Calculated properties

* AgCdGaTe2Se in Cc: LDA (remark: doubtful: it includes the strain energy of another functional's geometry) mixing energy relative to AgCdGaTe3 and AgCdGaSe3 in the Cc structure -2.476 meV per atom